Calculated properties

| Crystal | Space group | System | Method | Remark | Result |
|---|---|---|---|---|---|
| orthorhombic Sr3Al2Si2 | #71 | r²SCAN geometry, a < b < c setting | LAK | - | ballistic conductance per area (across the (001) plane) 0.0404 ×10¹⁵ S/m²; ballistic conductance per area (across the (100) plane) 0.230 ×10¹⁵ S/m²; ballistic conductance per area (across the (010) plane) 0.182 ×10¹⁵ S/m²; ballistic conductance per area (across the (110) plane) 0.222 ×10¹⁵ S/m²; ballistic conductance per area (across the (101) plane) 0.224 ×10¹⁵ S/m²; ballistic conductance per area (across the (011) plane) 0.177 ×10¹⁵ S/m² |
| vacuum-separated ZrO2 (001) slab containing 6 cation layers and constructed from the monoclinic structure (space group P21/c) | - | HCl adsorbed on both faces, 1 per 27 Å² on each | r2SCAN+rVV10 | not checked against measurements; sensitive to the arrangement of H | mean bond length of O bound to 4 cations (at the face with the higher vacuum level) 2.21 Å; mean Bader charge of O bound to 4 cations (at the face with the higher vacuum level) -1.36 e; mean bond length of OH bound to 2 cations (at the face with the higher vacuum level) 2.15 Å; mean Bader charge of OH bound to 2 cations (at the face with the higher vacuum level) -0.68 e |
| gas-phase ion-pair formation e⁻ + IrMe(CO)2 → IrMe(CO)⁻ + CO⁺ + e⁻ | - | - | B2GP-PLYP-D3(BJ)//ωB97X-D3(BJ) | not checked against measurements | thermochemical threshold energy at 0 K 13.94 eV |
| amorphous InGaZnO4 (cooled at 3 K/ps) | - | O atom (bonded to 2 In and 2 Zn; 2.96 Å from the defect) at interstitial H (charge +1; as a hydroxyl; nearest metals Zn at 2.4 Å, In at 2.6 Å, In at 2.7 Å, In at 2.8 Å and In at 2.8 Å) | r2SCAN | such values missed their lab check; a learned potential made the glass | quadrupole coupling C_Q of ¹⁷O -2.68 MHz; field-gradient asymmetry η 0.26 |
| gas-phase dissociative electron attachment e⁻ + GaF3(SMe2) → GaF3⁻ + Me2S | - | - | PBE0-D3(BJ)//ωB97X-D3(BJ) | not checked against measurements | thermochemical threshold energy at 0 K -0.51 eV |
| CO adsorbed on bare TiN(100) | - | coverage 0.86 per nm², intact | r2SCAN+rVV10 | the program warned about an electronic state | shortest bond from adsorbate C to surface Ti 2.14 Å; largest change in C-O bond length on adsorption 0.018 Å |
| gaseous SiEtCl3 | - | name: trichloro(ethyl)silane | ωB97M-V//ωB97X-D3(BJ) | - | change in the cation's energy on relaxing from the neutral's geometry -0.91 eV |
| OH-terminated amorphous SiO2 (4.1 OH nm⁻²) | - | reaction OH* + PhSH → SPh* + H2O (PhSH = benzenethiol), at a gas pressure of 10 Pa, in a 1.45 nm² simulation cell | transition-state theory on r2SCAN+rVV10 | this method missed its lab check on sticking probabilities; one patch of a glass that a learned potential made; the slab has a lower form | Arrhenius activation energy of the reaction from the adsorbed state (250 °C) 1.80 eV; log10 of the prefactor of the reaction from the adsorbed state in s⁻¹ (250 °C) 11.1; log10 of the rate constant of the reaction from the adsorbed state in s⁻¹ (250 °C) -6.3; log10 of the reverse rate constant in s⁻¹ (250 °C) 1.8; log10 of the reaction probability per collision (250 °C) -15.8 |
| N_O-F complex near the a-Al2O3/a-InGaZnO4 interface | - | 2.5 Å deep in a-InGaZnO4, measured from interface 1 | r2SCAN | one site in one model; a nearby site is lower; a lower state of another sort isn't counted; includes a wider rearrangement of the stack; not checked against measurements | binding energy (positive if bound) relative to a free F atom (charge +2 before and after) 3.26 eV |
| O-transfer step from adsorbed CCCHCO to the Cu(111) surface, CCCHCO* → CCHCC* + O* | - | - | RPBE//rev-vdW-DF2 | not checked against measurements | reaction energy (each species adsorbed separately) 1.21 eV |
| HfO2 in the polar orthorhombic Pca2_1 phase | - | (101) orientation, +1% biaxial strain, uniform P reversal, +P → tetragonal → -P | PBEsol | not checked against measurements | switching barrier 73.8 meV per formula unit; spontaneous polarization (half the charge switched along c) 52.1 μC/cm² |
| H-transfer step from adsorbed CCH2CH2CCCHCHC to the Ru(0001) surface, CCH2CH2CCCHCHC* → CCHCH2CCCHCHC* + H* | - | - | r2SCAN+rVV10//rev-vdW-DF2 | the same calculation in rev-vdW-DF2 missed its lab check | activation barrier from the adsorbed reactant 0.46 eV |
| V_O in a-In-Ga-Zn-O (In:Ga:Zn = 4:1:1) | - | EF at CBM, ½O2 as reference state, 174-atom structure no. 3 | r2SCAN | a learned potential made the glass; not checked against measurements; the neutral vacancy may ionise in a larger cell | formation energy at the most stable site (charge 0) 2.72 eV |
| near-interfacial regular In-O bond in model 2 of the amorphous SiO2/InGaZnO4 stack, both layers being amorphous | - | 0.2 Å into the amorphous SiO2 from interface 2, total charge 0, reaction: In-O + H2O → In-OH + H-O | HSE06 | one path at one site in one model; the bonds that change differ from those named; the reactants have a lower arrangement; not checked against measurements | energy of the initial state relative to the neutral site alone and H2O in the gas 0.20 eV |
| gas-phase dissociation SnMe(NH2)3⁺ → Sn(NH2)3⁺ + CH3 | - | - | ωB97M-V//ωB97X-D3(BJ) | not checked against measurements; a structure keeps a stray imaginary mode | dissociation energy at 0 K 1.13 eV |
| short-circuited metal-ferroelectric-metal capacitor of P4mm PbTiO3(001) with RuO2-terminated SrRuO3(001) as the metal | - | 9 cation planes thick, ending in PbO, cubic perovskite SrRuO3 strained to fit the film, abrupt single-domain model, at the interface that the polarization points away from | r2SCAN+rVV10 | not checked against measurements | distance from the film's outermost cations to the electrode's first plane 2.18 Å; buckling of the electrode's first plane 0.08 Å; Bader charge of the nearer half of the electrode -0.52 e/nm²; mean Bader charge of the film's outermost O -1.15 e; greatest height of the film's O beyond its outermost cations 0.14 Å |
| diamond cubic Si | - | Nb_{Si} center, charge -1, spin 1, about Td symmetry, nucleus: Nb with 4 Si at 2.50 Å, part of the defect and with the most spin | HSE06 | not checked against measurements | quadrupole coupling eQVzz/h of ⁹³Nb 0.00 MHz |
| amorphous SiCN:H dielectric whose H atomic fraction is 39% (represented by Si36N22C28H54) | - | reaction Si-CH3 + H2 → Si-H + CH4 of one molecule with one Si-CH3 bond, single site chosen for a low-energy transition state: bond length 1.86 Å, Si under attack with 3 N and 1 C neighbors, departing C with 3 H and 1 Si neighbors and angles to the bond of 109°, 112° and 113° | r2SCAN on r2SCAN+rVV10 geometries | the same calculation in r2SCAN+rVV10 missed its lab check on reaction energies; the glass is a bond-switching model | reaction energy (from the free gas and the empty glass, with the by-product removed to the gas, negative if favourable) -0.24 eV |
| cubic YMgCu4 | #216 | - | LAK | not checked against measurements | product ρλ of resistivity and mean free path (constant mean free path) 13.3 ×10⁻¹⁶ Ω m² |
| clean (110) surface of molybdenum | - | reaction [C4H7O]* + Ru(tmm)(CO)3 → [C4H7O]Ru(tmm)(CO)2* + CO (Ru(tmm)(CO)3 = tricarbonyl(trimethylenemethane)ruthenium) at a full inhibitor layer of butanal (bound by butanal → C4H7O* + ½ H2; 5.9 per nm²), at a gas pressure of 10 Pa, in a 1.54 nm² simulation cell | transition-state theory on optB88-vdW//r2SCAN+rVV10 | not checked against measurements; a structure isn't fully relaxed; from a constrained structure, not a true saddle; with estimated vibrations | log10 of the rate constant of the reaction from the adsorbed state in s⁻¹ (250 °C) -34.9 |
| amorphous In-Ga-Zn oxide (In:Ga:Zn = 2:2:1) | - | In atom (bonded to 5 O; 2.70 Å from the defect) at interstitial H (charge -1; as a hydroxyl; nearest metals Ga at 2.3 Å, In at 2.7 Å, Ga at 2.9 Å, In at 2.9 Å and Ga at 2.9 Å) | r2SCAN | not checked against measurements; a learned potential made the glass; metals trap two of the electrons, and in HSE06 such forms are almost never as stable as charge +1; without the cell's charged background, about 0.2 eV higher per unit of positive charge; with the core hole its sign may differ | initial-state In 1s binding-energy shift (relative to its element's mean in the defect-free film) 0.41 eV; initial-state In 1s binding-energy shift (relative to the same atom without the defect) 0.38 eV |
| pristine rhodium (111) substrate | - | N atom (in C6H18N3Si; bonded to 2 C and Si, and to Rh of the surface; one of 2 alike) of reacted SiH(NMe2)3 (split into C6H18N3Si (on Rh) and H (on Rh)), surface coverage 1.01 nm⁻² | PBEsol ΔSCF on r2SCAN+rVV10 geometries | its lab check passed, but had no case like this; other products may be lower | core-level N 1s binding energy (from the Fermi level, calibrated to one measured line) 399.09 eV |
| chlorine interstitial defect in a-In-Zn-O, In/Zn = 1/2 | - | at a site where it rests at charge -1 as a chloride ion, with Cl bonded to Zn at 2.47 Å, Zn at 2.50 Å, Zn at 2.61 Å, In at 2.65 Å, Fermi level at the conduction band minimum, against ½Cl2 | HSE06 (relaxed in HSE06) | a learned potential made the glass; not checked against measurements; one site in one model | formation energy (charge -1) -1.04 eV |
| OH-terminated amorphous Al2O3 (7.2 OH nm⁻²) | - | reaction Mo(CO)6 → Mo(CO)5* + CO at a full inhibitor layer of ethanethiol (bound by EtSH + OH* → C2H5S* + H2O; 4.5 per nm²), at a gas pressure of 10 Pa, in a 1.11 nm² simulation cell | transition-state theory on ωB97M-V//r2SCAN+rVV10 | not checked against measurements; from a constrained structure, not a true saddle; one patch of a glass that a learned potential made; the slab has a lower form; with estimated vibrations | log10 of the net rate per site in s⁻¹, ignoring competing reactions (150 °C) -27.2; log10 of the net rate per site in s⁻¹, ignoring competing reactions (250 °C) -21.9; log10 of the net rate per site in s⁻¹, ignoring competing reactions (350 °C) -18.4 |
| fluorine substituting for oxygen in amorphous indium gallium oxide with In:Ga = 1:1 | - | on a threefold O site with Ga (1.90, 1.92 Å) and In (2.24 Å) neighbors in the defect-free host, Fermi energy at the conduction band edge, with respect to ½F2 and ½O2 | r2SCAN | a learned potential made the glass; not checked against measurements; one site in one model; may include the glass's own relaxation; in a larger cell the conduction band may take its electrons | formation energy (charge -1) 0.83 eV |
| one Mn atom on free-standing monolayer h-BN with a 21.8° tilt boundary of pentagons and heptagons, with B-B bonds | - | where it lands from below | r2SCAN+rVV10 | - | Bader charge of Mn 0.51 e; Hirshfeld moment of Mn 5.14 μB; net spin moment 5 μB; shortest Mn-B distance 2.33 Å; shortest Mn-N distance 2.42 Å |
| gaseous WCl2Br3⁺ | - | singlet, cation of: tribromodichlorotungsten | ωB97X-D3(BJ) | - | zero-point energy 0.160 eV; lowest harmonic wavenumber 41 cm-1; highest harmonic wavenumber 429 cm-1 |
| (Mg, Hf)-codoped w-GaN with Mg on 12.5% and Hf on 12.5% of cation sites | - | no applied stress, one SQS realization with cell contents Ga36Mg6Hf6N48, uniformly poled (one domain) | r2SCAN+rVV10 | this method missed its lab check | piezoelectric constant d33 8.3 pm/V; piezoelectric constant d31 -3.3 pm/V; piezoelectric constant d15 -3.3 pm/V; piezoelectric constant d33,f of a clamped film (along c) 5.57 pm/V |
| ligand redistribution IrF6(g) + SiH2I2(g) → IrF5I(g) + SiH2FI(g) | - | - | ωB97M-V//ωB97X-D3(BJ) | not checked against measurements; one step's saddle wasn't found in DFT; strong spin-orbit coupling is left out | transition-state enthalpy at 298 K (relative to the separated reactants, quartet path, step 2 of 2) -76.8 kJ/mol |
| the Σ7 (111) twist grain boundary in fcc Au | - | - | PBEsol | not checked against measurements | work of separation 1.80 J/m² |
| two-atom system of uncharged He and Be in free space | - | lowest electronic state found, classical scattering, repulsive part of the potential, vs. center-of-mass energy | scalar-relativistic MP2 | not checked against measurements | momentum-transfer cross section (at 100 eV) 0.546 Å²; momentum-transfer cross section (at 300 eV) 0.188 Å²; momentum-transfer cross section (at 1000 eV) 0.0422 Å² |
| cubic InAs | #216 | Y on In's site at the antiphase boundary on (110), after in-plane rigid-body translation from the ideal configuration, in the 0 charge state | r2SCAN | not checked against measurements; the reference site may not be converged | segregation energy (on the site nearest the fault plane, negative if bound) 0.817 eV; segregation energy (on the lowest site near the fault, negative if bound) -0.079 eV |